Computed values

intermetallic YRhAl2 (space group Cmcm, no. 63) by DFT-r2SCAN → enthalpy of formation -0.89 eV atom⁻¹
LaRu3B2 (space group P6/mmm) by DFT-r2SCAN → enthalpy of formation -0.44 eV atom⁻¹
CsTh2Pa2As5 (space group R-3m) by DFT-PBE → enthalpy of formation -1.04 eV atom⁻¹
Ba4Ca2Al9 (space group R-3m) by DFT-r2SCAN → enthalpy of formation -0.30 eV atom⁻¹